DFT results

We ran PET-OMat-S (machine-learned potential) on the (100) face of Na$_3$LiAgCl$_3$Br$_2$ (Imm2, orthorhombic) (7.9 Å thick film) and found that its surface energy σ is 0.24 J/m2. We ran PET-OMat-S (machine-learned potential) on the (010) face of ordered PdGe$_{0.5}$Si$_{0.5}$ (Pmc2$_1$, orthorhombic) (18.5 Å thick film) and found that its surface energy σ is 1.28 J/m2. When the (11$\bar{2}$0) face of BeZnO$_2$ (P3m1, trigonal) (8.9 Å thick film) is calculated with MACE-MPA-0 (machine-learned potential), the surface energy σ is 0.53 J/m2. We ran revPBE on the (100) face of IrCoGeSi (P2$_1$, monoclinic) (13.9 Å thick film) (remark: doubtful: it includes the strain energy of another functional's geometry) and found that its surface energy σ is 1.37 J/m2. When the (001) face of rutile hafnium dioxide (P4$_2$/mnm, tetragonal) (6.4 Å thick film) is calculated with MACE-MPA-0 (machine-learned potential), the surface energy σ is 1.52 J/m2. When the (010) face of In$_3$AlGaN$_2$As$_3$ (Cm, monoclinic) (3.9 Å thick film) is calculated with DFT-LDA (remark: doubtful: it includes the strain energy of another functional's geometry), the surface energy σ is 0.54 J/m2. We ran DFT (PBEsol) on the (001) face of NbSeBr (F$\bar{4}$3m, cubic) (15.5 Å thick film) and found that its surface energy σ is 0.23 J/m2. We ran DFT (PBEsol) on the (100) surface of CSi2 (Imma) (7.7 Å film) and found that its surface energy σ is 1.35 J/m2. We ran DFT (PBE) on the (110) face of fluorite-type AuIn$_2$ (11.8 Å thick film) and found that its surface energy σ is 0.52 J/m2. When the (001) face of clinopyroxene magnesium metagermanate (C2/c, monoclinic) (10.2 Å thick film) is calculated with DFT (PBEsol), the surface energy σ is 1.12 J/m2. When the (110) surface of fluorite-type CoSi2 (Fm-3m) (9.4 Å film) is calculated with DFT (PBEsol), the surface energy σ is 2.00 J/m2. When the (001) face of SnTe$_2$ (tin ditelluride) (Pa$\bar{3}$, cubic) (3.7 Å thick film) is calculated with DFT (PBEsol), the surface energy σ is 0.30 J/m2. When the (11$\bar{2}$0) face of ordered Cs$_{0.25}$K$_{0.75}$Cl (R$\bar{3}$m, rhombohedral) (4.6 Å thick film) is calculated with WC (remark: doubtful: it includes the strain energy of another functional's geometry), the surface energy σ is 0.22 J/m2. When the (110) face of B1 lead(II) telluride (18.6 Å thick film) is calculated with PET-OMat-S (machine-learned potential), the surface energy σ is 0.22 J/m2. We ran PET-OMat-S (machine-learned potential) on the (110) face of Cs$_2$PdPt$_2$Se$_4$ (Fmmm, orthorhombic) (5.7 Å thick film) (remark: doubtful: the cells may differ in a second way, such as a distortion that only some of them made, so their differences needn't come from the stated change) and found that its surface energy σ is 0.58 J/m2. When the (010) face of BaSe$_2$ (barium diselenide) (C2/c, monoclinic) (12.0 Å thick film) is calculated with DFT (PBE) (remark: doubtful: it includes the strain energy of another functional's geometry), the surface energy σ is 0.59 J/m2. When the (11$\bar{2}$0) face of Zr$_2$N$_2$S (P6$_3$/mmc, hexagonal) (3.6 Å thick film) is calculated with PET-OMAD-S (machine-learned potential), the surface energy σ is 1.47 J/m2. We ran DFT (PBEsol) on the (100) face of Re$_2$Ni$_4$GaAl (C2/m, monoclinic) (7.1 Å thick film) and found that its surface energy σ is 2.55 J/m2. We ran DFT (PBEsol) on the (010) face of Nb$_2$Cr$_2$CN (P2$_1$/m, monoclinic) (6.1 Å thick film) and found that its surface energy σ is 3.32 J/m2. When the (001) face of rock-salt indium monotelluride (15.7 Å thick film) is calculated with r2SCAN+SOC, the surface energy σ is 0.25 J/m2. When the (110) face of Heusler LiAg$_2$Sn (4.6 Å thick film) is calculated with DFT (PBEsol), the surface energy σ is 0.72 J/m2. When the (11$\bar{2}$0) face of Mo$_2$N (dimolybdenum nitride) (R$\bar{3}$m, rhombohedral) (7.3 Å thick film) is calculated with PET-OMAD-S (machine-learned potential), the surface energy σ is 3.27 J/m2. When the (10-10) surface of RuCu2Al6 (P-3m1) (3.5 Å film) is calculated with DFT (r2SCAN) (remark: doubtful: it includes the strain energy of another functional's geometry), the surface energy σ is 1.62 J/m2. We ran PET-MAD-S 1.6 (machine-learned potential) on the (110) surface of zinc-blende InP (F-43m) (12.5 Å film) and found that its surface energy σ is 0.72 J/m2. Experiment gives it a surface energy of 0.86 J/m² ((110) face, fracture surface energy). We ran MS2 on the (100) face of VCoSi (Pnma, orthorhombic) (11.8 Å thick film) (remark: doubtful: it includes the strain energy of another functional's geometry) and found that its surface energy σ is 3.44 J/m2. We ran SevenNet-0 (machine-learned potential) on the (110) face of TaMoCo$_2$ (Pmmm, orthorhombic) (6.5 Å thick film) and found that its surface energy σ is 1.94 J/m2. When the (11-20) surface of Pb4SnS2Se3 (R-3m) (4.3 Å film) is calculated with DFT (PBEsol) (remark: doubtful: it includes the strain energy of another functional's geometry), the surface energy σ is 0.33 J/m2. We ran RPBE on the (0001) face of D019 Ti$_3$Sn (P6$_3$/mmc, hexagonal) (9.4 Å thick film) (remark: doubtful: it includes the strain energy of another functional's geometry) and found that its surface energy σ is 1.45 J/m2. We ran DFT (PBEsol) on the (010) face of ordered NiGe$_{0.5}$Si$_{0.5}$ (Pmc2$_1$, orthorhombic) (5.7 Å thick film) (remark: doubtful: it includes the strain energy of another functional's geometry) and found that its surface energy σ is 2.33 J/m2. When the (11$\bar{2}$0) face of hexagonal vanadium diboride (9.0 Å thick film) is calculated with MACE-MPA-0 (machine-learned potential), the surface energy σ is 3.39 J/m2. When the (010) surface of TiVSi4 (P21/m) (7.1 Å film) is calculated with DFT (PBE), the surface energy σ is 1.45 J/m2. When the (100) face of In$_3$PAsSb (Imm2, orthorhombic) (8.9 Å thick film) is calculated with DFT (PBE), the surface energy σ is 0.41 J/m2.